{"compound": "L21 PrAu2In", "method": "HSE06", "calculated band gap [eV]": 0.0}
{"compound": "rhombohedral SrCaRhGa(11-20) surface", "space_group": "#160", "system": "8.5 Å film", "method": "HSE06", "calculated band gap [eV]": 0.0}
{"compound": "monoclinic CsCaMnCl6", "space_group": "#5", "system": "Se incorporated on the Cl sublattice (site 1 of 3), 1 in 18", "method": "PBEsol", "energy of substitution [eV]": 2.2}
{"compound": "BiIn3S6", "space_group": "P21/m", "method": "LDA", "remark": "doubtful: it includes the strain energy of another functional's geometry", "enthalpy of formation [eV per atom]": -0.7}
{"compound": "monoclinic ordered Ge0.125Si0.875", "space_group": "#12", "system": "neutral Si interstitial, 48-atom cell", "method": "HSE06", "remark": "doubtful", "calculated widest DOS gap near the Fermi level E_F [eV]": 0.326}
{"compound": "cubic CaWF6", "space_group": "#225", "method": "PET-MAD-S 1.6 (machine-learned potential)", "enthalpy of formation [eV per atom]": -3.1}
{"compound": "tetragonal Co2HfSi2", "space_group": "#139", "system": "Na incorporated on the Hf sublattice, 1 in 5", "method": "HSEsol", "density of states N(E) averaged over approximately E_F ± 0.4 eV [states/eV per atom]": 0.271}
{"compound": "orthorhombic HfZr3NbN5(010) surface", "space_group": "#44", "system": "6.8 Å film", "method": "r2SCAN", "work function [eV]": 2.2}
{"compound": "rhombohedral Ba2IrNiZn6(11-20) surface", "space_group": "#166", "system": "13.2 Å film", "method": "LDA", "remark": "doubtful: it includes the strain energy of another functional's geometry", "surface formation energy [J/m^2]": 1.4}
{"compound": "Ta4SiSe8", "space_group": "F-43m", "method": "HSE06", "density of states N(E) averaged over approximately E_F ± 0.4 eV [states/eV per atom]": 0.507}
{"compound": "tetragonal Ca2ZnGa7", "space_group": "#115", "system": "neutral C in an interstitial position, 30-atom cell", "method": "r²SCAN+SOC", "density of states N(E) averaged over approximately E_F ± 0.4 eV [states/eV per atom]": 0.234}
{"compound": "SrMgAuAg", "space_group": "R3m", "method": "r2SCAN", "a-axis length [Å]": 4.704, "lattice parameter c [Å]": 15.91}
{"compound": "tetragonal Ti2NbGe2(100) surface", "space_group": "#127", "system": "13.6 Å film", "method": "r²SCAN+D3(BJ)", "surface formation energy [J/m^2]": 2.8}
{"compound": "Sr2AgGe2", "space_group": "C2/m", "method": "MACE-MPA-0 (machine-learned potential)", "bulk modulus [GPa]": 29}
{"compound": "orthorhombic K3H2F(100) surface", "space_group": "#71", "system": "9.7 Å film", "method": "PBEsol", "electron affinity [eV]": 0.8}
{"compound": "hexagonal MgYTl(10-10) surface", "space_group": "#189", "system": "19.4 Å film", "method": "PBEsol", "surface formation energy [J/m^2]": 1.3}